DFT results

triclinic Na2Cu(SeO4)2 (P-1, #2) / r2SCAN / effective mass of electrons: 16.00 m_0
monoclinic C2H8ClNS (P2_1/c, #14) / r²SCAN+rVV10 / S 3p electron count per atom (filled states): 4.3 / S 3p-band center vs. VBM (occupied states): -2.10 eV / Cl 3p electron count per atom (filled states): 5.7 / Cl 3p-band center vs. VBM (occupied states): -1.10 eV
orthorhombic Sc2NbRh5 (Pbam, #55) / r2SCAN / calculated band gap: 0.0 eV
tetragonal Ce2SnH2 (I4/mmm, #139) / HSE06 / calculated band gap: 0.0 eV
hexagonal Ca2CuZn2P3 (P6_3/mmc, #194) / r2SCAN / n-type DOS effective mass: 1.4 m_0 / effective density of states for electrons at T = 300 K: 4.3e+19 per cm³ / ΔE to next CB: 0.00 eV / effective hole mass: 0.33 m_0 / effective hole mass for density of states calculations: 0.72 m_0 / effective density of states at the valence band edge at 300 K: 1.5e+19 per cm³
monoclinic Pb2TmSbO6 (C2/m, #12) / r2SCAN / average net Bader charge per Pb atom: 1.39 e / average net Bader charge per Tm atom: 2.21 e / average net Bader charge per Sb atom: 3.07 e / average net Bader charge per O atom: -1.35 e
triclinic C5H5AgClN5O4 (P-1, #2) / HSE06 / calculated E_g^dir: 4.30 eV / calculated band gap in the presence of spin-orbit coupling: 4.28 eV
monoclinic FeCuZn4 (C2/m, #12) / r2SCAN / worst-axis ρ_0λ: 15.4 ×10⁻¹⁶ Ω m²
orthorhombic Na2PbO2 (Pbcn, #60) / r2SCAN / elastic constant C44: 27.7 GPa / elastic constant C55: 6.4 GPa / elastic constant C66: 7.9 GPa
tetragonal WNiRhIr (I-4m2, #119) / r2SCAN / Im ε_inter at ħω = 3 eV: 40 / Im ε_inter at ħω = 5 eV: 8.7
orthorhombic La3AlSi2 (Pnma, #62) / r2SCAN (remark: metallic, and in good metals electrons carry most of the heat) / bulk modulus divided by modulus of rigidity: 1.47 / longitudinal sound velocity: 4.37 km/s / transverse speed of sound: 2.61 km/s / average sound velocity: 2.89 km/s / Debye temperature θ_D: 286 K / minimum phonon thermal conductivity: 0.59 W/m·K
tetragonal MoRh2Pt6 (P4_2/mnm, #136) / r2SCAN / mean imaginary part of the interband dielectric function from 800 to 2500 nm: 86
cubic Pb4Os6O19 (I23, #197) / r2SCAN / bulk elastic modulus: 133 GPa
cubic ZrRuZn4 (F-43m, #216) / r2SCAN / shear modulus: 90.5 GPa / Young's modulus (Y): 227 GPa / ν: 0.26 / ρ: 8.72 g/cm^3 / inverse volume compressibility: 155 GPa / universal anisotropy index A^U: 0.04
tetragonal Hf3NbZn12 (P4/mmm, #123) / r2SCAN / Hf 5d electron count per atom (filled states): 4.1 / occupied Hf 5d band centre relative to E_F: -1.78 eV / Nb 4d electron count per atom (filled states): 5.3 / occupied Nb 4d band centre relative to E_F: -1.59 eV / Zn 3d electron count per atom (filled states): 9.9 / occupied Zn 3d band centre relative to E_F: -7.12 eV
monoclinic AgP2Se6 (C2/c, #15) / r²SCAN+rVV10 / V_zz(Ag): -5.27 ×10²¹ V/m² / EFG asymmetry parameter η at the Ag site: 0.46 / V_zz(P): -2.57 ×10²¹ V/m² / EFG asymmetry parameter η at the P site: 0.83
tetragonal La3Pd2Cu (P4/mmm, #123) / r2SCAN / mean imaginary part of the interband dielectric function from 800 to 2500 nm: 19
C20H34N2NiO4P2S4 (P-1) / r²SCAN+rVV10 / N 2p electron count per atom (filled states): 3.4 / N 2p-band center vs. VBM (occupied states): -5.32 eV / H 1s electron count per atom (filled states): 0.7 / H 1s-band center vs. VBM (occupied states): -6.01 eV / Ni 3d electron count per atom (filled states): 8.4 / Ni 3d-band center vs. VBM (occupied states): -1.99 eV
orthorhombic BaRh2Si (Pmmn, #59) / r2SCAN / mean imaginary part of the interband dielectric function from 800 to 2500 nm: 27
tetragonal Ni6IrPd (P4/mmm, #123) / r2SCAN / shear modulus: 101 GPa / Young's modulus (Y): 263 GPa / ν: 0.30 / ρ: 11.5 g/cm^3 / inverse volume compressibility: 222 GPa / universal anisotropy index A^U: 0.72
tetragonal PtCrGeO6 (P4_2nm, #102) / HSE06 / calculated band gap: 1.6 eV
La2MgIr3Sb4 (P-4m2) / r2SCAN / unscreened Drude plasma energy: 3.78 eV / lowest bare plasma energy over all polarisations: 2.63 eV / first (lowest) plasmon energy: 15.55 eV / solar absorptance at zero transmittance: 51 % / visible light transmittance of a 10 nm film: 34 % / hyperbolic spectral bandwidth Δ(ħω): 0.00 eV
tetragonal La2RhGa12 (P4/nbm, #125) / r2SCAN / Ga 4s electron count per atom (filled states): 1.0 / occupied Ga 4s band centre relative to E_F: -6.58 eV / Ga 4p electron count per atom (filled states): 2.0 / occupied Ga 4p band centre relative to E_F: -3.51 eV
Nb12GaSn3 (Pmmm) / r2SCAN / average QTAIM atomic volume of Nb: 17.4 Å3 / average QTAIM atomic volume of Ga: 17.6 Å3 / average QTAIM atomic volume of Sn: 22.3 Å3
rhombohedral NiMn2V3(PO4)6 (R3, #146) / r²SCAN+U / minimum P–O interatomic distance: 1.48 Å / minimum V–O interatomic distance: 1.84 Å / minimum Ni–O interatomic distance: 1.97 Å / minimum Mn–O interatomic distance: 2.15 Å
tetragonal LaAsOSe2 (P4/nmm, #129) / r²SCAN + spin-orbit coupling / valence-band spin splitting Δ_v: 0.00 meV / k-linear spin-splitting coefficient of the valence band: 0.00 eV Å / conduction-band spin splitting: 0.00 meV / coefficient α of the linear-in-k spin splitting in the conduction band: 0.00 eV Å
Zr2Fe15Al2 (R-3m) / r2SCAN / average net Bader charge per Zr atom: 1.60 e / average net Bader charge per Fe atom: -0.36 e / average net Bader charge per Al atom: 1.08 e
rhombohedral Ti2Ir3Sn2 (R3m, #160) / r2SCAN / mean atomic volume: 17 Å³ per atom
tetragonal K3ReH8 (I-42m, #121) / r2SCAN / mean atomic volume: 13 Å³ per atom
ScNbCo2 (P4/mmm) / r2SCAN / average QTAIM atomic volume of Sc: 10.8 Å3 / average QTAIM atomic volume of Nb: 14.6 Å3 / average QTAIM atomic volume of Co: 17.6 Å3
orthorhombic Ca3Rh2As3 (Cmcm, #63) / r2SCAN / mean imaginary part of the interband dielectric function from 800 to 2500 nm: 18
hexagonal Zr4GaSnN2 (P-6m2, #187) / r2SCAN / V_zz(Ga): -16.0 ×10²¹ V/m² / EFG asymmetry parameter η at the Ga site: 0.00 / abs(C_Q) for Ga: 66.0 MHz / highest NQR transition frequency for Ga: 33.0 MHz / V_zz(Sn): -27.7 ×10²¹ V/m² / EFG asymmetry parameter η at the Sn site: 0.00